Task: estimate the evGW0@r2SCAN result for InGa5P4As2 [P3m1, No. 156].
Answer: calculated band gap 1.41 eV

Q: What does vdW-DF-cx give for Sr2CdI6 [P-31m, No. 162] (at 1.5 gigapascals)?
A: The calculated smallest direct gap is 2.124 eV.

Task: estimate the MACE-MPA-0 (machine-learned potential) result for ordered CuIn0.5Ga0.5Te2 [I-4, No. 82] (+0.75% biaxial strain parallel to (110)) (remark: without LO-TO splitting).
Answer: highest zone-center phonon frequency 177 cm-1

Q: What does HSEsol give for Mg2Cd2SeTe3 [Amm2]?
A: The calculated band gap is 1.91 eV.

Task: estimate the r2SCAN result for ZrMoN [Pmn21].
Answer: volume 13.8 Å³/atom

Q: What does r2SCAN give for LuTiGe [P4/nmm, No. 129]?
A: The calculated band gap is 0.00 eV.

Task: estimate the HSE06 result for La2AsO2 [I4/mmm, No. 139].
Answer: density of states within about 0.2 eV of the Fermi level 0.179 states/eV per atom, shear modulus (Hill average) 25.84 GPa, Young's modulus (Hill average) 68.81 GPa, elastic constant C11 116.5 GPa, elastic constant C12 65.56 GPa and elastic constant C13 34.53 GPa

Q: What does r2SCAN give for Fe4Pd6ZnAg [I4/mmm, No. 139]?
A: The density is 10.11 g/cm³, the mean distance to the nearest neighbour is 2.664 Å, the lattice constant a is 3.905 Å, the lattice constant c is 22.29 Å, the mean distance from Zn to its 12 nearest neighbours is 2.769 Å and the mean distance from Ag to its 12 nearest neighbours is 2.769 Å.

Task: estimate the HSEsol result for Ag2InGaSeTe3 [P1].
Answer: hole mass (harmonic mean over directions) 0.209 m_e, shear modulus (Hill average) 17.58 GPa, Young's modulus (Hill average) 47.24 GPa, highest zone-centre vibration of the computed cell 230.2 cm⁻¹, energy of mixing from Ag2In2SeTe3 and Ag2Ga2SeTe3 in the C2 structure 1.244 meV/atom and Poisson's ratio (Hill average) 0.343

Q: What does r2SCAN give for FrYSe2 [R-3m, No. 166]?
A: The calculated band gap is 2.23 eV.

Q: What does HSE06 give for Ag2MgSnS3Se [Cm, No. 8]?
A: The volume is 24.9 Å³/atom.

Task: estimate the PBEsol+D3 result for ordered Zn0.75Cd0.25S0.25Te0.75 [Cm, No. 8].
Answer: volume 26.7 Å³/atom

Task: estimate the r2SCAN result for CdMg2O3 [P3m1, No. 156].
Answer: lowest optical phonon at the zone centre (negative if imaginary) 65.76 cm⁻¹

Q: What does PBEsol give for Na2SrGeI6 [R3, No. 146] (using the Na2SrSnI6 cell parameters) (remark: without LO-TO splitting)?
A: The highest zone-center phonon frequency is 143 cm-1.

Task: estimate the PBEsol result for LaYRuPd [F-43m, No. 216] (remark: without LO-TO splitting).
Answer: highest zone-center phonon frequency 155 cm-1

Q: What does TPSS give for KLiTe [P4/nmm, No. 129]?
A: The calculated smallest direct gap is 2.677 eV.

Q: What does MACE-MPA-0 (machine-learned potential) give for Nb2Ag [P4/nmm, No. 129]?
A: The lowest optical phonon at the zone centre (negative if imaginary) is 80.46 cm⁻¹.

Task: estimate the SG4 result for BaPbSe2 [P63/mmc, No. 194].
Answer: shear modulus (Hill average) 22.16 GPa, Young's modulus (Hill average) 57.18 GPa, elastic constant C11 63.83 GPa, elastic constant C12 32.39 GPa and elastic constant C13 34.73 GPa

Task: estimate the HSE06 result for Ga4GeO4 [I-4, No. 82].
Answer: calculated band gap 1.73 eV

Q: What does HSE12s+SOC give for TiZrGe [P4/nmm, No. 129]?
A: The calculated band gap is 0.00 eV.

Q: What does PET-OMat-S (machine-learned potential) give for CoPd2In2 [P3m1, No. 156]?
A: The shear modulus (Hill average) is 23.96 GPa, the Young's modulus (Hill average) is 66.57 GPa, the elastic constant C11 is 137.8 GPa, the elastic constant C12 is 101.1 GPa, the elastic constant C13 is 65.60 GPa and the elastic constant C33 is 161.0 GPa.

Task: estimate the r2SCAN result for Mg3Ga2O6 [R3m, No. 160] (-0.8% biaxial strain parallel to (0001)).
Answer: energy relative to the unstrained cell 1.432 meV/atom and mean in-plane stress, positive in tension -2.638 GPa

Q: What does B3PW91 give for Sr2HgO2Cl2 [C2/m, No. 12]?
A: The calculated band gap is 5.28 eV.

Q: What does SevenNet-0 (machine-learned potential) give for Sr3CaCu2 [P4/mmm]?
A: The elastic constant C44 is 7.50 GPa, the Poisson's ratio (Hill average) is 0.319, the longitudinal speed of sound in a polycrystal is 3.058 km/s, the transverse speed of sound in a polycrystal is 1.577 km/s and the elastic Debye temperature is 163.4 K.